| Crystal | System | Theory | Remark | Result |
|---|---|---|---|---|
| MoO2(acac) adsorbed on Mo(321) | acac: acetylacetonate | r2SCAN+rVV10//rev-vdW-DF2 | the same calculation in rev-vdW-DF2 missed its lab check | formation energy (against Mo(s), CH4(g), H2O(g) and H2(g)) -0.61 eV |
| otherwise chlorine-terminated Si(001) 2x1 surface | reaction H2S(g) → SH* + H* (dissociative adsorption) at the two atoms of one dimer (bare Si and bare Si), 2.36 nm² cell | HSE06-D3(BJ)//r2SCAN+rVV10 | r2SCAN+rVV10 missed its lab check on barriers | activation barrier (from the adsorbed state) 0.27 eV; transition-state energy (relative to the separated reactants) -1.01 eV; reverse barrier 1.81 eV |